First-principles data

Compound  Space group  Functional  Largest spin moment on one atom [μB]
In<sub>2</sub>Mn<sub>2</sub>N<sub>3</sub>Cl<sub>3</sub>  P-6m2, no. 187  HSE06  3.944